Calculated properties

Calculations on CuAgNa₂F₆ (P2₁/c) with DFT-r2SCAN yield a formation energy of -2.17 eV per atom.
With r2SCAN+rVV10, we obtain for BiIn₃ (Immm) a formation energy of 0.05 eV per atom.
With r2SCAN+U+rVV10, we obtain for WBr₂Cl₂ (C2/m) a formation energy of -0.76 eV per atom.
Calculations on MgBiNaBr₆ (P-31c) with r2SCAN+rVV10 yield a formation energy of -1.32 eV per atom.
With DFT-r2SCAN, we obtain for MgIrAgZn (F-43m) a formation energy of -0.21 eV per atom.
With r2SCAN+U, we obtain for BaMn₂P₂O₈ (C2) a formation energy of -2.70 eV per atom.
With DFT-r2SCAN, we obtain for ScNiRh4In2 (P4/mmm) a formation energy of -0.56 eV per atom.
With DFT-r2SCAN, we obtain for CoNiSe₆ (P-1) a formation energy of -0.14 eV per atom.
Calculations on ZrCoNiGa (F-43m) with DFT-r2SCAN yield a formation energy of -0.50 eV per atom.
With DFT-r2SCAN, we obtain for Ni₃MnLa₂P₄ (P-4m2) a formation energy of -1.06 eV per atom.
Calculations on RuCaGe₃ (P6₃/mmc) with DFT-r2SCAN yield a formation energy of -0.42 eV per atom.
Calculations on MoIn₂CsF₈ (P-1) with r2SCAN+U yield a formation energy of -2.69 eV per atom.
With DFT-r2SCAN, we obtain for Ca2BiO4 (Fd-3m) a formation energy of -2.29 eV per atom.
Calculations on YOsB2 (Pnma) with DFT-r2SCAN yield a formation energy of -0.62 eV per atom.
Calculations on PuBiO₄ (I4₁/amd) with DFT-r2SCAN yield a formation energy of -2.31 eV per atom.
With DFT-r2SCAN, we obtain for LaCN₂F (P2₁/m) a formation energy of -1.89 eV per atom.